Calculated properties

| Formula | Symmetry | Method | Volume [Å³/atom] |
|---|---|---|---|
| V-Co-Al compound VCo3Al2 | P4/mmm | HSE | 11.9 |